Calculations on AmOCl (space group P4/nmm) (+2.25% uniaxial strain along [110]) with AM05+U yield a magnetization M of 2.00 Bohr magnetons per atom.